First-principles data

crystal; symmetry; system; observed; functional; remark; result
Mo3V2Ta3 (010); Immm, no. 71; thickness t = 4.5 Å; -; HSE; -; N(E) within ~0.2 eV of EF 0.919 states/eV per atom
Pt5Co; P4/mmm, no. 123; -; -; GGA-PBEsol; -; enthalpy of formation -0.04 eV/atom
Al4Rh3 (0001); R-3m, no. 166; thickness t = 20.2 Å; -; SCAN+rVV10; doubtful: it includes the strain energy of another functional's geometry; surface energy γ 1.84 J m-2
Zn6Au3Ca2; P31m, no. 157; neutral Au monovacancy (V_Au), 33-atom supercell, referenced to the pure elements; -; HSE; doubtful: it includes the strain energy of another functional's geometry; defect formation enthalpy ΔHf 1.34 eV
AgTiZr; I4mm, no. 107; -; -; GGA-PBEsol; -; Debye temperature derived from elastic moduli 313.0 K
Cr2TeO6; -; (001) film, about 9 Å thick, with S for the outermost O; -; GGA-PBEsol; -; "average nearest-neighbor distance ⟨dNN⟩ 1.934 Å; geometric thickness (center to center of the outermost atoms) 9.776 Å; separation between a replacement atom and the closest atom in the rest of the thin film 2.026 Å"
Ag2V3SbS6; P-62m, no. 189; neutral Sb on the Ag site (Sb_Ag), 36-atom supercell, referenced to the pure elements; -; optB88-vdW; doubtful: it includes the strain energy of another functional's geometry; defect formation enthalpy ΔHf -0.34 eV
α-cristobalite GeO2; P41212; -; GeO2 (phase not stated): formation enthalpy = -580 kJ/mol (298 K); r2SCAN+D3(BJ); doubtful: it includes the strain energy of another functional's geometry; enthalpy of formation -1.74 eV/atom
Nb14MoRh; P4/mmm; Ta substituting for Nb (site 1 of 5), 1 in 28; -; r²SCAN; -; N(E) within ~0.4 eV of EF 1.015 states/eV per atom
ZrAg3KSe4; P-43m, no. 215; Se-site Br (Br_Se), 1 out of 16; -; optB86b-vdW; -; "calculated largest spacing between adjacent energy levels near the Fermi level 0.952 eV; calculated energy gap between occupied and unoccupied states 0.000 eV"
Ti3GaO; Cmcm; (110) surface, 11.8 Å film; -; LDA; -; N(E) within ~0.2 eV of EF 0.914 states/eV per atom
ZrMgN2 (110); I4_1/amd, no. 141; thickness t = 7.9 Å; -; LDA; -; conduction band minimum below the vacuum level 3.38 eV
VHf2CN2 (11-20); P3m1, no. 156; thickness t = 7.9 Å; -; r²SCAN; -; "average nearest-neighbor distance ⟨dNN⟩ 2.044 Å; separation of the film's two opposite outermost atomic planes 6.303 Å; min. internuclear distance 1.854 Å"
RbGeO6I (11-20); P312, no. 149; thickness t = 10.1 Å; -; LDA; doubtful: it includes the strain energy of another functional's geometry; surface energy γ 1.01 J m-2
Ag2PtRhBa8; P2/m, no. 10; neutral Ba monovacancy (V_Ba) (next to 2 Ag and 1 Rh), cell size N_atoms = 24; -; r2SCAN+SOC; -; N(E) within ~0.4 eV of EF 0.668 states/eV per atom
BiInAu2Ba (100); I-4m2, no. 119; thickness t = 7.0 Å; -; r²SCAN; -; N(E) within ~0.2 eV of EF 0.515 states/eV per atom
NbTi2Sn2S10; C2/m; sheet, 2 layers; -; HSE06+D3(BJ); doubtful: the cells may differ in a second way, such as a distortion that only some of them made, so their differences needn't come from the stated change; work function 5.86 eV
monoclinic wolframite NbScO4; -; Sc-site Ag (Ag_Sc), 1 out of 4; -; HSE; -; "cell parameter a 4.803 Å; cell length b 5.710 Å; lattice parameter c 5.100 Å; ⟨d⟩ from the doped site to its 6 NNs 2.150 Å; atomic volume change ΔΩ/Ω0 0.819 %"
Zn3Sr; Pmmn, no. 59; -; -; HSE; -; N(E) within ~0.4 eV of EF 0.393 states/eV per atom
RbAgInCl6; C2; neutral Ag interstitial, 27-atom cell, from the pure elements; -; HSE; doubtful: it includes the strain energy of another functional's geometry; defect formation enthalpy ΔHf -1.37 eV
NiPtF2 (11-20); R-3m, no. 166; thickness t = 8.4 Å; -; optB86b-vdW; doubtful: a missing or small moment may come from starting with too little spin, or none; "N(E) within ~0.2 eV of EF 0.929 states/eV per atom; spin polarization near the Fermi level -20.70 %"
Pt2Se3Te; C2/m; sheet, 3 layers; -; mTASK; -; ionization energy 4.53 eV
PtLa2Ba; R-3m, no. 166; -; -; r2SCAN+SOC; -; enthalpy of formation -0.58 eV/atom
ZnMgCu7Ca3; R3m, no. 160; -; -; LDA; -; N(E) within ~0.4 eV of EF 0.487 states/eV per atom